DFT results

a-SiO₂ with an OH site density of 4.1 sites/nm², reaction [C4H12NSi]* + Ru(acac)2(CO)2 → [C4H12NSi]Ru(acac)2(CO)* + CO (Ru(acac)2(CO)2 = bis(acetylacetonato)dicarbonylruthenium) at a full inhibitor layer of bis(dimethylamino)dimethylsilane (bound by SiMe2(NMe2)2 + H* → SiC4H12N* + C2H7N; 2.1 per nm²), 1.45 nm² cell, gas at 10 Pa / transition-state theory on optB88-vdW//r²SCAN+rVV10 (remark: not checked against measurements; one patch of a glass that a learned potential made; the slab has a lower form; with estimated vibrations) / Arrhenius activation energy of the reaction from the adsorbed state (250 °C) 2.27 eV / log10 of the rate constant of the reaction from the adsorbed state in s⁻¹ (250 °C) -10.9 / log10 of the reverse rate constant in s⁻¹ (250 °C) 0.5 / log10 of the reaction probability per collision (250 °C) -20.1